First-principles data

perovskite BaTiO3 (1 V_Ba + 2 H_i, 8-f.u. supercell), minimum-energy configuration among those examined, symmetry P1, at zero applied stress; r2SCAN+rVV10 (remark: not checked against measurements); share of O in the valence band edge 0.99; share of Ti in the conduction band edge 0.92; share of O in the conduction band edge 0.07
Co native oxide surface model: wurtzite CoO(0001), 5.7 OH/nm², all bridging, tricarbonyl(trimethylenemethane)ruthenium adsorbed on a full inhibitor layer of acetylacetone (enol) (bound by Hacac + OH* → C5H7O2* + H2O; 2.8 per nm²), 1.40 nm² supercell; transition-state theory on rev-vdW-DF2//r2SCAN+rVV10 (remark: not checked against measurements; this method nearly closes the oxide's gap; with estimated vibrations); log10 of the rate constant of molecular desorption in s⁻¹ (150 °C) 12.8
bixbyite In2O3 (space group Ia-3), pair made of In-site Ge and F at an interstitial site (Ge_{In}–F_{i}), charge +1, spin 1/2, on the In site with 6 O at a mean 2.18 Å, about C1 symmetry, nucleus: Ge with 6 O at 1.86 to 2.00 Å, part of the defect, 1.89 Å from the atom with the most spin; r2SCAN on HSE06 geometries (remark: a lower, rearranged state exists); quadrupole coupling eQVzz/h of ⁷³Ge 18.4 MHz; net spin on the atom (in its Voronoi cell) -0.011 electrons
GaAs (space group F-43m), As vacancy at the As core of the 90° Shockley partial, Burgers vector 1/6⟨112⟩, line along ⟨110⟩, glide plane (111), core structure: glide set, with the double-period reconstruction, one defect per 16.0 Å of line; r2SCAN (remark: not checked against measurements; includes the potential of a charged line, which depends on the cell; a neighbour fills the vacancy at the core or in the bulk); transition level above the bulk valence band (-1/-3, at the core) 0.58 eV
InP, vacant P site (Va_{P}), net spin moment: 1 μB for charge +2, 0 μB for charge +1; HSE06 + one-dimensional multiphonon theory (remark: one charge is never the lowest (negative U); one vibration describes it poorly; such values missed their lab check badly, and real capture can be far faster); direct multiphonon capture cross-section at 300 K (hole capture at charge +1) 1e-18 cm²; direct multiphonon capture cross-section at 150 K (hole capture at charge +1) 4.7e-21 cm²; direct multiphonon capture cross-section at 450 K (hole capture at charge +1) 6.1e-18 cm²; direct multiphonon capture coefficient at 300 K (hole capture at charge +1) 1.5e-11 cm³/s; activation energy of the capture cross-section near 300 K (hole capture at charge +1) 0.14 eV
the gas-phase dissociative electron attachment e⁻ + VOBr → VO + Br⁻; ωB97M-V//ωB97X-D3(BJ) (remark: not checked against measurements); thermochemical threshold energy at 0 K 0.60 eV
δ′-LiAl3; r2SCAN + Boltzmann transport (remark: this method missed its lab check); electron mean free path at 295 K, as ρλ over the phonon-limited resistivity 17.8 nm; current-weighted electron mean free path at 295 K 19.0 nm
orthorhombic Nb4B3C2 (space group Cmcm), r²SCAN meta-GGA geometry, axes labelled b, a, c from longest to shortest; PBEsol + Boltzmann transport with a constant mean free path (remark: not checked against measurements); transverse orbital magnetoresistance Δρ/ρ (averaged over three axes, with field times mean free path at 100 T nm) 4.3 %; transverse orbital magnetoresistance Δρ/ρ (averaged over three axes, with field times mean free path at 1000 T nm) 86 %; longitudinal orbital magnetoresistance Δρ/ρ (averaged over three axes, with field times mean free path at 100 T nm) 2.2 %; longitudinal orbital magnetoresistance Δρ/ρ (averaged over three axes, with field times mean free path at 1000 T nm) 22 %
gas-phase dissociative ionization e⁻ + InMe2(SMe) → InMe2 + SMe⁺ + 2 e⁻; PBE0-D3(BJ)//ωB97X-D3(BJ) (remark: not checked against measurements); thermochemical threshold energy at 0 K 12.18 eV
tetragonal polymorph of HfO2 (P42/nmc) with 6.25% of its cation sites taken by Sc and 3.12% by W, no applied stress, one SQS realization with cell contents Hf29Sc2WO64; r2SCAN (remark: not checked against measurements; the tetragonal cell is distorted, and is tetragonal only on average); mean optical permittivity 4.73
Ta3N5 (space group Cmcm), Ru on Ta's site, on the 8f site with 6 N neighbours at a mean 2.09 Å; r2SCAN (remark: this charge state isn't settled); Bader charge of the Ru atom (defect charge +1) 1.76 e
pair of neutral Kr and Sn atoms in vacuum, most stable electronic state found, E = 0 for the dissociated atoms; scalar-relativistic Hartree-Fock (remark: not checked against measurements); interaction energy (0.3 Å apart) 10677.7 eV; interaction energy (0.35 Å apart) 7285.3 eV; interaction energy (0.4 Å apart) 5130.4 eV; interaction energy (0.45 Å apart) 3616.7 eV; interaction energy (0.5 Å apart) 2632.7 eV; interaction energy (0.6 Å apart) 1508.9 eV
(10-14) MgCl2, reaction Mg(NMe2)2* → Mg vacancy + Mg(NMe2)2(g) at a top Mg atom (originally bonded to 5 Cl), 1.56 nm² surface cell; RPBE//r2SCAN+rVV10 (remark: not checked against measurements); desorption energy of the etch product 2.25 eV
zinc blende SiGe, Ge-site P (P_{Ge}), ordered alloy, q = +1; r2SCAN (remark: such values missed their lab check; one k-point can split like atoms by about 0.3 eV); initial-state Ge 2p binding-energy shift from the perfect crystal (mean over 11 atoms 3.9 Å from the defect's centre) 0.32 eV
reaction CNH* → NH* + C* on Mo/Si-terminated tetragonal MoSi2(110); r2SCAN+rVV10//rev-vdW-DF2 (remark: the same calculation in rev-vdW-DF2 missed its lab check); activation barrier from the adsorbed reactant 1.21 eV
a-Si3N4 surface bearing 4.3 NH2 groups and 4.3 NH groups per nm², tetrakis(tert-butoxo)hafnium adsorbed on a full inhibitor layer of acetic acid (bound by AcOH + NH2* → C2H3O2* + NH3; 4.3 per nm²), less one molecule per cell,, 1.16 nm² supercell; rev-vdW-DF2//r2SCAN+rVV10 (remark: not checked against measurements; crowded by its periodic images; one patch of a glass that a learned potential made; the slab has a lower form); molecular adsorption energy (negative if bound) -1.04 eV
amorphous oxide with a metal composition of In:Ga:Zn = 2:1:3, In atom (bonded to 6 O; 3.30 Å from the defect) at an O vacancy holding one H (charge -1; as H on metal; the missing O was bonded to 2 In and 1 Zn; nearest metals Zn at 1.8 Å, In at 2.1 Å, In at 2.3 Å, In at 3.3 Å and In at 3.4 Å); HSE06 on r2SCAN geometries (remark: such values missed their lab check, which had only other elements; a learned potential made the glass; metals trap two of the electrons, and in HSE06 such forms are almost never as stable as charge +1; includes a lasting rearrangement of the glass); quadrupole coupling C_Q of ¹¹⁵In -241 MHz
elementary step SiH3OC(CH3)(CHC(CH3)(O))* → acac* + SiH3* over the Co/Si-terminated CoSi(100) slab, acac: acetylacetonate; harmonic transition-state theory on RPBE//rev-vdW-DF2 (remark: a lower, chelated state may have been missed; it probably has a faster way to split); log10 of the forward rate constant in s⁻¹ (200 °C) 1.1; log10 of the forward rate constant in s⁻¹ (300 °C) 3.1; log10 of the forward rate constant in s⁻¹ (400 °C) 4.5
MgO in the rock-salt structure with Be occupying 2 of the 16 Mg sites in the cell, one quasi-random cell, (111) film at 0% biaxial strain, space group Cm, pseudocubic axes a ≤ b ≤ c, single domain at 0 K and fixed strain; PBEsol (remark: not checked against measurements; r2SCAN+rVV10 misses the rise in permittivity seen in real (Be,Mg)O films); permittivity between fields of ±1 MV/cm (normal to the film) 10.1; polarization induced by 1 MV/cm (normal to the film) 0.81 μC/cm²; energy density stored at 1 MV/cm (normal to the film) 0.40 J/cm³
gas-phase reaction Cr(PF3)5 → Cr(PF3)4 + PF3; PBE0-D3(BJ) (remark: this method missed its lab check); bond dissociation enthalpy at 298 K 176.6 kJ/mol; reaction entropy at 298 K and 1 bar 166 J/(mol K)
the reaction 2/3 AlH3(N(CH3)3)(g) + 1/2 [CoCl2]2(g) → Co(s) + 2/3 AlCl3(g) + 2/3 N(CH3)3(g) + H2(g); ωB97M-V with measured sublimation enthalpies (remark: this method missed its lab check); reaction enthalpy at 298 K -2.27 eV
rutile TiO2 with 1 Al for Ti and 1 F for O in 8 formula units, lowest arrangement found, (001) film at +2% biaxial strain, space group Cm, the ideal rutile cell's axes a ≤ b; r2SCAN+rVV10 (remark: not checked against measurements; the cell is polar, so this may be a frozen ferroelectric's response; undoped rutile TiO2 comes out much too soft; includes local shifts around the defects); ionic polarization from formal charges 9.8 μC/cm²
O_i in a-Ga-Zn-O (Ga:Zn = 5:1), at a site where it rests at charge 0 as a peroxide ion, with O bonded to Ga at 1.90 Å, Ga at 2.23 Å, Zn at 2.36 Å, and O bonded to Ga at 1.96 Å, Ga at 2.08 Å; DD-PBE0 (remark: a learned potential made the glass; not checked against measurements, and a related check on crystals missed; a single hole may be bound too weakly; one site in one model); effective correlation energy U -0.74 eV
Al(C2H5)I surface species on an Al3Ti(110) slab with aluminum termination; RPBE//rev-vdW-DF2 (remark: the same calculation in rev-vdW-DF2 missed its lab check); formation energy (against Al(s), CH4(g), HI(g) and H2(g)) -0.13 eV